Computed values

## NiAs-type CrSb (space group P6₃/mmc), ε_[112̄0] = +2%, uniaxial
WC results
density of states within about 0.2 eV of the Fermi energy: 0.575 states/eV per atom
average Fermi velocity: 4.553 10⁵ m/s
near-E_F spin polarization: 31.55 %
maximum site-projected spin moment: 2.840 μB
experiment: unstrained CrSb (NiAs type, P63/mmc): ordered moment = 2.8 μB (for Cr, neutron diffraction)

## CdCuO2 (space group P3m1), +1.6% uniaxial strain along [0001]
DFT-LDA results
density of states within about 0.2 eV of the Fermi energy: 0.726 states/eV per atom
maximum site-projected spin moment: 0.001 μB

## Sn₂Fe (space group Fmmm), ε_[001] = +2%, uniaxial
DFT (PBEsol) results
total magnetic moment per atom: 0.00 μ_B/atom

## WNbTa₂O₈ (space group C2/m)
DFT (PBE) results
formation energy per atom: -2.35 eV/atom